Computed values

amorphous In-Ga-O with In:Ga = 1:5, Ga atom (bonded to 4 O; 2.97 Å from the defect) at an O vacancy (charge 0; the missing O was bonded to 1 In and 3 Ga; nearest metals Ga at 1.3 Å, In at 2.2 Å, Ga at 2.4 Å, Ga at 3.0 Å and In at 3.5 Å) by DFT-r2SCAN (remark: not checked against measurements; a learned potential made the glass; with the core hole its sign may differ) -> initial-state Ga 1s binding-energy shift (relative to its element's mean in the defect-free film) 0.42 eV, initial-state Ga 1s binding-energy shift (relative to the same atom without the defect) -0.07 eV
low-density a-InGaZnO4 model with ρ = 5.24 g·cm⁻³, Ga atom (bonded to 4 O; 1.92 Å from the defect) at an O vacancy (charge +2; the missing O was bonded to 1 In, 2 Ga and 1 Zn; nearest metals Ga at 1.9 Å, Ga at 2.0 Å, Zn at 2.1 Å, In at 2.5 Å and Zn at 3.7 Å) by DFT-r2SCAN (remark: not checked against measurements; a learned potential made the glass; includes a lasting rearrangement of the glass; without the cell's charged background, about 0.2 eV higher per unit of positive charge; with the core hole its sign may differ) -> initial-state Ga 1s binding-energy shift (relative to its element's mean in the defect-free film) 0.03 eV, initial-state Ga 1s binding-energy shift (relative to the same atom without the defect) -0.06 eV
a-InGaZnO (In:Ga:Zn = 1:3:2), Ga atom (bonded to 4 O; 3.16 Å from the defect) at an O vacancy (charge +2; the missing O was bonded to 2 Ga and 1 Zn; nearest metals Ga at 2.3 Å, Zn at 2.7 Å, Ga at 3.2 Å, Ga at 3.4 Å and Zn at 3.5 Å) by DFT-r2SCAN (remark: not checked against measurements; a learned potential made the glass; without the cell's charged background, about 0.2 eV higher per unit of positive charge; with the core hole its sign may differ) -> initial-state Ga 1s binding-energy shift (relative to its element's mean in the defect-free film) 0.26 eV, initial-state Ga 1s binding-energy shift (relative to the same atom without the defect) 0.65 eV
amorphous Ga-Zn-O with Ga:Zn = 1:5, Ga atom (bonded to 4 O; 3.73 Å from the defect) at interstitial H (charge -1; as a hydroxyl; nearest metals Ga at 2.4 Å, Zn at 2.5 Å, Zn at 2.5 Å, Zn at 2.6 Å and Zn at 3.0 Å) by DFT-r2SCAN (remark: not checked against measurements; a learned potential made the glass; it may ionize in a larger cell; metals trap two of the electrons, and in HSE06 such forms are almost never as stable as charge +1; includes a lasting rearrangement of the glass; without the cell's charged background, about 0.2 eV higher per unit of positive charge; with the core hole its sign may differ) -> initial-state Ga 1s binding-energy shift (relative to its element's mean in the defect-free film) -0.30 eV, initial-state Ga 1s binding-energy shift (relative to the same atom without the defect) -0.06 eV